First-principles data

crystal, case, method, remark, result
unsupported (111) nanosheet comprising 5 cationic layers of m-ZrO₂ (P21/c), after adsorption of 6 H₂O per 49 Å² on each of the two surfaces, r2SCAN on r2SCAN+rVV10 geometries, not checked against measurements; some molecules are loosely bound and turn easily; sensitive to the arrangement of H, abs(E_vac(top face) − E_vac(bottom face)) 0.01 eV
free-standing (001) slab of tetragonal (P42/nmc) Hf₀.₅Zr₀.₅O₂ with 6 cation layers, "indexing cell: 3.6 × 3.6 × 5.2 Å, cation order: alternating Hf/Zr planes, HCl coverage: 2 per 26 Å² cell on each face", LDA on r2SCAN+rVV10 geometries, not checked against measurements; sensitive to the arrangement of H, abs(E_vac(top face) − E_vac(bottom face)) 0.00 eV
unsupported (1̄11) nanosheet comprising 5 cationic layers of m-HfO₂ (P21/c), after adsorption of 3 NH₃ per 44 Å² on each of the two surfaces, LDA on r2SCAN+rVV10 geometries, not checked against measurements; sensitive to the arrangement of H, abs(E_vac(top face) − E_vac(bottom face)) 0.01 eV
a free-standing (110) film of 4 cation layers cut from rutile (P42/mnm) TiO2, "2×1 cell, with 2 H2O taken up on each face per 38 Å² cell", r2SCAN+rVV10, not checked against measurements; sensitive to the arrangement of H, "abs(E_vac(top face) − E_vac(bottom face)) 0.00 eV; change in ionization potential relative to the bare film (from the bulk VBM, averaged over both surfaces) -1.29 eV"
a free-standing (010) film of 10 cation layers cut from β (C2/m) Ga2O3, "indexed on a 12.2 × 3.0 × 5.8 Å cell, with 2 H2O taken up on each face per 69 Å² cell", r2SCAN on r2SCAN+rVV10 geometries, not checked against measurements; sensitive to the arrangement of H, abs(E_vac(top face) − E_vac(bottom face)) 0.00 eV